Computed values

monoclinic LiMgAlSe3 in Cm | r2SCAN meta-GGA | D_calc: 3.38 g/cm3 | signed distance to the hull of all other phases (positive above): 25 meV/atom | atomisation energy per atom: 3.72 eV atom⁻¹
rhombohedral Nb3N2 in R-3c | r2SCAN meta-GGA | D_calc: 8.20 g/cm3 | signed distance to the hull of all other phases (positive above): 34 meV/atom | atomisation energy per atom: 6.91 eV atom⁻¹ | density of states at the Fermi level: 0.51 per eV per atom
trigonal TaHSe in P-3m1 | rev-vdW-DF2 | D_calc: 9.86 g/cm3 | signed distance to the hull of all other phases (positive above): 27 meV/atom | density of states at the Fermi level: 0.17 per eV per atom
monoclinic In5Sn2Bi5 in C2/m | r²SCAN+rVV10 | D_calc: 8.91 g/cm3 | signed distance to the hull of all other phases (positive above): 120 meV/atom | atomisation energy per atom: 2.65 eV atom⁻¹ | density of states at the Fermi level: 0.52 per eV per atom
orthorhombic BaY2O4 in Pnma | r2SCAN meta-GGA | D_calc: 5.77 g/cm3 | signed distance to the hull of all other phases (positive above): -29 meV/atom | atomisation energy per atom: 6.67 eV atom⁻¹
tetragonal U2NiSb4 in P-4m2 | r2SCAN meta-GGA | D_calc: 9.67 g/cm3 | signed distance to the hull of all other phases (positive above): -48 meV/atom | atomisation energy per atom: 4.28 eV atom⁻¹ | density of states at the Fermi level: 0.50 per eV per atom
tetragonal Tb2Au2In in P4/mbm | r²SCAN+rVV10 | D_calc: 11.91 g/cm3 | signed distance to the hull of all other phases (positive above): -10 meV/atom | density of states at the Fermi level: 0.63 per eV per atom
monoclinic VTcOF5·4H2O in P21 | r²SCAN+U+rVV10 | D_calc: 3.15 g/cm3 | signed distance to the hull of all other phases (positive above): 22 meV/atom
cubic Ag6CdBr8 in Fm-3m | r²SCAN+rVV10 | D_calc: 6.20 g/cm3 | signed distance to the hull of all other phases (positive above): 3 meV/atom | atomisation energy per atom: 2.70 eV atom⁻¹
monoclinic Co16Ru47Hg in Cm | r2SCAN meta-GGA | D_calc: 11.88 g/cm3 | signed distance to the hull of all other phases (positive above): 157 meV/atom | atomisation energy per atom: 5.66 eV atom⁻¹ | density of states at the Fermi level: 0.95 per eV per atom
orthorhombic EuMgPd in Pnma | r2SCAN meta-GGA | D_calc: 6.68 g/cm3 | signed distance to the hull of all other phases (positive above): -28 meV/atom | atomisation energy per atom: 3.26 eV atom⁻¹ | density of states at the Fermi level: 0.59 per eV per atom
cubic HgPo in Fm-3m | r2SCAN meta-GGA | D_calc: 11.13 g/cm3 | signed distance to the hull of all other phases (positive above): 85 meV/atom | atomisation energy per atom: 1.30 eV atom⁻¹ | density of states at the Fermi level: 0.63 per eV per atom; vs experiment: density = 11.1 g/cm³ (halite type)
trigonal Ba3Sc2WO9 in P-3m1 | r2SCAN meta-GGA | D_calc: 6.56 g/cm3 | signed distance to the hull of all other phases (positive above): -46 meV/atom | atomisation energy per atom: 6.51 eV atom⁻¹
cubic Ti7Te in Fm-3m | DFT (PBEsol) | D_calc: 5.71 g/cm3 | signed distance to the hull of all other phases (positive above): 59 meV/atom | density of states at the Fermi level: 1.30 per eV per atom
double perovskite Sr2MgWO6 in I4/m | r2SCAN meta-GGA | D_calc: 6.44 g/cm3 | signed distance to the hull of all other phases (positive above): -55 meV/atom | atomisation energy per atom: 6.05 eV atom⁻¹
monoclinic Ca7Zr4NbO16 in Cm | r2SCAN meta-GGA | D_calc: 4.51 g/cm3 | signed distance to the hull of all other phases (positive above): 99 meV/atom | atomisation energy per atom: 6.51 eV atom⁻¹
LiIn5S8 in F-43m | r2SCAN meta-GGA | D_calc: 4.40 g/cm3 | signed distance to the hull of all other phases (positive above): -11 meV/atom | atomisation energy per atom: 3.54 eV atom⁻¹
orthorhombic In2SeS in Pmn21 | r²SCAN+rVV10 | D_calc: 5.64 g/cm3 | signed distance to the hull of all other phases (positive above): 14 meV/atom | atomisation energy per atom: 3.43 eV atom⁻¹
monoclinic Rb2Hf3Te6 in C2/m | DFT (PBEsol) | D_calc: 6.67 g/cm3 | signed distance to the hull of all other phases (positive above): 6 meV/atom | density of states at the Fermi level: 0.39 per eV per atom
cubic V3Al2C in P4132 | r2SCAN meta-GGA | D_calc: 4.97 g/cm3 | atomisation energy per atom: 5.27 eV atom⁻¹ | density of states at the Fermi level: 0.52 per eV per atom
tetragonal Cd8Zn23CoTe32 in P-42m | DFT (PBEsol) | D_calc: 5.80 g/cm3 | signed distance to the hull of all other phases (positive above): 29 meV/atom
trigonal InGe2SbTe5 in P3m1 | r²SCAN+rVV10 | D_calc: 6.31 g/cm3 | signed distance to the hull of all other phases (positive above): 49 meV/atom | atomisation energy per atom: 3.02 eV atom⁻¹ | density of states at the Fermi level: 0.33 per eV per atom; vs experiment: InGe2SbTe5 (trigonal, P-3m1): density = 6.4356 g/cm³ (X-ray density from lattice parameters)
tetragonal spinel Mn3O4 | r²SCAN+U | D_calc: 4.80 g/cm3 | signed distance to the hull of all other phases (positive above): -57 meV/atom; vs experiment: density = 4856 kg/m³ (tetragonal, 293 K)
rhombohedral ScIn3S6 in R3 | r²SCAN+rVV10 | D_calc: 4.43 g/cm3 | signed distance to the hull of all other phases (positive above): 29 meV/atom | atomisation energy per atom: 4.17 eV atom⁻¹
orthorhombic Ba3O in Cmme | r2SCAN meta-GGA | D_calc: 3.20 g/cm3 | signed distance to the hull of all other phases (positive above): 19 meV/atom | atomisation energy per atom: 3.61 eV atom⁻¹ | density of states at the Fermi level: 0.82 per eV per atom
LiTiVO4 in Imma | r²SCAN+U | D_calc: 3.84 g/cm3 | signed distance to the hull of all other phases (positive above): -2 meV/atom
tetragonal LuMn2Si2 in I4/mmm | r2SCAN meta-GGA | D_calc: 7.44 g/cm3 | signed distance to the hull of all other phases (positive above): -49 meV/atom | atomisation energy per atom: 4.63 eV atom⁻¹ | density of states at the Fermi level: 0.37 per eV per atom
triclinic AgZn7Hf8F48 in P-1 | r2SCAN meta-GGA | D_calc: 5.18 g/cm3 | signed distance to the hull of all other phases (positive above): 19 meV/atom | atomisation energy per atom: 5.10 eV atom⁻¹
tetragonal MgHgTe2 in I-42d | r²SCAN+rVV10 | D_calc: 5.86 g/cm3 | signed distance to the hull of all other phases (positive above): 15 meV/atom | atomisation energy per atom: 2.47 eV atom⁻¹
AgPS in Pnma | r2SCAN meta-GGA | D_calc: 4.55 g/cm3 | signed distance to the hull of all other phases (positive above): 35 meV/atom | atomisation energy per atom: 3.23 eV atom⁻¹
tetragonal AgCuZnSnTe4 in I-4 | r2SCAN meta-GGA | D_calc: 5.91 g/cm3 | signed distance to the hull of all other phases (positive above): 5 meV/atom | atomisation energy per atom: 2.85 eV atom⁻¹
rhombohedral AlGeSe in R-3m | r2SCAN meta-GGA | D_calc: 3.96 g/cm3 | signed distance to the hull of all other phases (positive above): 9 meV/atom | atomisation energy per atom: 3.92 eV atom⁻¹